PBE0-D3(BJ) predicts that the gas-phase reaction Zr(NiPr2)(OMe)3 → Zr(OMe)3 + NiPr2 has an interatomic distance from zirconium to the nitrogen atom of the leaving ligand in the reactant of 2.038 Å, a total Wiberg-Mayer bond index to the leaving ligand of 0.94, a relaxed force constant of the dissociating bond of 287 N/m, a QTAIM charge of the leaving ligand in the reactant of -0.57 e and a D_e to unrelaxed fragments of 391 kJ mol⁻¹.
ωB97X-D3(BJ) predicts that gaseous BH3 (name: borane) has a Hirshfeld charge q(B) of 0.18 e and a charge on each hydrogen atom by Hirshfeld partitioning of -0.06 e.
r²SCAN+rVV10 predicts that the reaction HfCp(OMe)3 → C8H13HfO3* + H* (by C-H scission; HfCp(OMe)3 = (cyclopentadienyl)trimethoxohafnium) on bare Ru(0001) (1.01 nm² cell) (remark: not checked against measurements) has a ΔE, separated reactants → adsorbed products of -3.15 eV.
r²SCAN with HSE06 band edges gives a tantalum interstitial (Taᵢ) in zincblende GaAs (growth conditions chosen to minimise the dopant's formation energy, Ta chemical potential -0.51 eV referenced to the element) (remark: a lower state may be missing; an unsure finite-size correction; not checked against measurements) an E_form at the VBM (q = +4) of 3.48 eV and an E_form at the VBM (q = +3) of 3.23 eV.
HISS gives interstitial H in amorphous In-Ga-Zn oxide (In:Ga:Zn = 5:1:3) (168-atom sample no. 2) (remark: a learned potential made the glass; the activation energy is too high, to judge by measurements; the highest saddle's energy is only estimated) a long-range migration barrier from the lowest-energy site, charge state +1 of 1.72 eV.
r2SCAN meta-GGA gives grain-boundary Ta in fcc Cu, S11 (113)[11̄0] symmetric tilt boundary (solute coverage of one atom per 0.85 nm²) (remark: this method missed its lab check) a segregation energy at the most stable site, relative to a substitutional site in bulk Cu (negative = favorable segregation) of -0.29 eV.
CCSD(T) with measured sublimation enthalpies predicts that the overall reaction MoF₆ (g) + 3H₂ (g) → Mo (s) + 6HF (g) has a ΔH_r at 298 K of -1.06 eV.
RPBE ΔSCF on r²SCAN+rVV10 geometries predicts that a Si atom (bonded to 3 H, and to 2 Ni of the surface) of intact adsorbed SiH3 on bare NiAl(110) (coverage 1.08 per nm²) (remark: not checked against measurements) has a work-function-corrected Si 2p3/2 binding energy shift vs. Si with 4 bonded H neighbours in SiH₄ vapour (Φ of the adsorbate-free surface added) of -2.77 eV.
transition-state theory on HSE06-D3(BJ)//r²SCAN+rVV10 predicts that HfCl4 adsorbed on Si(100)-(2×1), with one H on each dimer atom (1.18 nm² cell, gas at 10 Pa) (remark: not checked against measurements) has a log10 θ_eq of the intact molecule at 250 °C, neglecting reactions of -6.5.
LAK on r²SCAN geometries predicts that InP (F-43m) with Ge on 3.12% of the In sites (6.1×10²⁰ cm⁻³) (periodic array of neutral dopants, at the undoped r2SCAN+rVV10 lattice, no spin-orbit coupling) (remark: not checked against measurements; its carriers are neither clearly free nor bound; the conduction band edge is ill-defined) has a doping-induced shift of the lowest sublevel of the split conduction band edge (majority spin) of -0.367 eV, a majority-spin spectral weight of the lowest CBM sublevel of 53 %, a shift of the second-lowest majority-spin component of the split CBM relative to the undoped CBM of 0.237 eV and a spectral weight of the second-lowest level into which the conduction band edge splits (majority spin) of 45 %.
HSE06 + Boltzmann transport with a constant mean free path predicts that Zr₅Al₄ (space group P6₃/mcm, #193) (r2SCAN-optimized geometry) (remark: the same calculation in r2SCAN missed its lab check; so anisotropic that a polycrystal's value can lie far from the mean) has a low-field Hall coefficient R_0 for H ∥ a at T = 295 K of -1.14 ×10⁻¹⁰ m³/C, an ordinary Hall resistivity per unit field ρ_H/B at 295 K for weak B along c (negative for electron-like conduction) of 8.99 ×10⁻¹⁰ m³/C and an ordinary ⟨R_H⟩ (295 K, B → 0, orientation average) of 2.23 ×10⁻¹⁰ m³/C.
ωB97M-V//r²SCAN+rVV10 predicts that butanethiol adsorbed on a-HfO₂ with a surface OH coverage of 6.7 per nm² (cell footprint 1.19 nm²) (remark: not checked against measurements; one patch of a glass that a learned potential made) has an adsorption energy for molecular (undissociated) adsorption, negative if favourable of -1.17 eV.
LAK on r²SCAN geometries gives 4H-SiC (P63mc) with Sb on 6.25% of the Si sites (3.0×10²¹ cm⁻³) (periodic array of neutral dopants, site beside 4 C (quasi-cubic), at the undoped r2SCAN lattice, site symmetry 3m, no spin-orbit coupling) (remark: the same calculation in HSE06 missed its lab check; another form is close in energy, and other methods may prefer it) a c-axis optical effective mass of the undoped host at the same electron density in the rigid-band approximation of 1.39 m_e and an optical effective mass perpendicular to the c axis (undoped host, rigid bands, same electron concentration) of 0.398 m_e.
ωB97M(2)//PBE0-D3(BJ) predicts that the gas-phase reaction Si(nPr)(NMe2)3 → SiH(NMe2)3 + propene (remark: not checked against measurements) has a single-step barrier height in enthalpy at 298 K of 339.5 kJ mol⁻¹.
ωB97M-V//ωB97X-D3(BJ) gives the gas-phase dissociation ZnMe(iPr) → ZnMe + iPr (remark: not checked against measurements) a bond strength (BDE, 0 K) of 2.65 eV.
r2SCAN meta-GGA predicts that polar orthorhombic (Pca21) Hf₀.₅Zr₀.₅O₂ with Ce on 6.25% of the cation sites (in-plane lattice fixed to the polar phase's (111) plane at +1% biaxial strain, most stable orientation of this phase, one Hf₁₅Zr₁₅Ce₂O₆₄ special quasirandom structure) (remark: not checked against measurements) has an energy above the polar Pca2_1 film of 0.0 meV per formula unit.
HSE06 hybrid DFT gives H on Si's site in FeSi-type RuSi (space group P213) (remark: an unsure finite-size correction; may be too deep; a less sure level; a charge may not be stable; this method missed its lab check on levels) a zero-phonon line for electron capture in charge state -2 of 0.50 eV, a Franck–Condon relaxation energy on electron trapping by the -2 charge state of 0.07 eV, an emission peak energy for radiative electron capture in charge state -2 of 0.43 eV and an emission FWHM at 300 K for electron capture in charge state -2 of 0.14 eV.
r²SCAN+rVV10 gives the band of the N-H stretch of NH bonded to two Si (the lower in wavenumber of 2 such; one mode per cell) at the reacting site after the step N-H* + Hf(OMe)4 → N-Hf(OMe)3* + MeOH on β-Si₃N₄(0001) surface terminated with 6.0 NH₂ and 6.0 NH per nm² (cell covering 1.5 square nanometres) (remark: not checked against measurements; the product may have lower forms) an infrared band strength per cell for out-of-plane polarisation of 12 km/mol.
r²SCAN+rVV10 gives MoO2Cl2 adsorbed on fluorinated monoclinic ZrO2(-111), with 18.0 F per nm² (coverage 0.75 per nm², intact) (remark: the surface is metastable, as it has a lower form; a bond of the surface opens) a min. d(Mo–F), adsorbate Mo to surface F of 2.34 Å, a min. d(O–Zr), adsorbate O to surface Zr of 2.22 Å, a largest adsorption-induced change in Mo-O bond length of 0.071 Å and a largest adsorption-induced change in Mo-Cl bond length of -0.023 Å.
harmonic transition-state theory on optB88-vdW//rev-vdW-DF2 predicts that the transfer of one N(CH₃)₂ group from adsorbed Al(N(CH₃)₂)2I to the Al-terminated γ-TiAl(110) surface (leaving adsorbed Al(N(CH₃)₂)I) (remark: the same calculation in rev-vdW-DF2 missed its lab check on barriers) has a log₁₀ of the forward rate constant k_f (s⁻¹) at 200 °C of 5.2, a log₁₀ of the forward rate constant k_f (s⁻¹) at 300 °C of 6.6, a log₁₀ of the forward rate constant k_f (s⁻¹) at 400 °C of 7.6, a log10 of the reverse rate constant in s⁻¹ at 300 °C, per site at unit coverages of 6.4 and a log10 γ at 300 °C, γ = reaction probability per gas-surface collision of 0.0.
transition-state theory on rev-vdW-DF2//r²SCAN+rVV10 (no better than guessing on published processes) gives the initial uptake of (tert-butyl)phosphine with no inhibitor on Si(110), with one H on each top Si atom versus amorphous SiO2 with 4.1 OH per nm² (precursor at 10 Pa) (remark: this method missed its lab check on sticking probabilities; first steps on ideal surfaces, not a film's selectivity; one patch of a glass that a learned potential made; the limits are for a further step that takes 1 s or no time; the slab has a lower form; this approach missed its lab check on selectivity; uptake on SiO2 may be too low) a lower limit of log10 of the uptake rate on H-terminated Si(110) over that on SiO2 (400 °C) of 2.3, a lower limit of log10 of the uptake rate on H-terminated Si(110) over that on SiO2 (500 °C) of 2.2, a lower limit of log10 of the uptake rate on H-terminated Si(110) over that on SiO2 (600 °C) of 2.1, a upper limit of log10 of the uptake rate on H-terminated Si(110) over that on SiO2 (400 °C) of 5.9, a upper limit of log10 of the uptake rate on H-terminated Si(110) over that on SiO2 (500 °C) of 5.3 and a upper limit of log10 of the uptake rate on H-terminated Si(110) over that on SiO2 (600 °C) of 4.8.
r²SCAN molecular dynamics gives the O PKA in Al₂O₃ (corundum-type, 4-fold Al coordination, 190-atom cell, T = 0 K, launched along [1 -0.64 -0.36 -0.5] at 54° to the vector to a bonded neighbor, aimed to pass 0.7 Å from the O atom 2.6 Å ahead) a peak kinetic energy of any non-PKA atom (32.6 eV recoil) of 6.6 eV and a peak kinetic energy of any non-PKA atom (35.7 eV recoil) of 7.7 eV.
r²SCAN+rVV10 gives the reaction MoCl5 → MoCl4* + Cl* at a full inhibitor layer of butylphosphonic acid (bound by BuPO3H2 → PC4H10O3* + H*; 3.8 per nm²), less one molecule per cell, on bare C54-TiSi2(001) (1.57 nm² cell) (remark: not checked against measurements; other bonds change too; the slab has a lower form) a ΔE, separated reactants → adsorbed products of -3.53 eV.
HSE06 on r²SCAN geometries gives a Zn atom (bonded to 3 O; to 4 O without the defect; 2.56 Å from the defect) at an O vacancy (charge 0; the missing O was bonded to 1 In and 2 Zn; nearest metals In at 2.0 Å, Zn at 2.2 Å, Zn at 2.6 Å, Ga at 3.1 Å and Ga at 3.3 Å) in low-density non-crystalline InGaZnO₄ (mass density 4.75 g/cm³) (remark: such values missed their lab check; a learned potential made the glass; includes a lasting rearrangement of the glass) a ⁶⁷Zn quadrupole coupling C_Q (eQV_zz/h) of 48.5 MHz.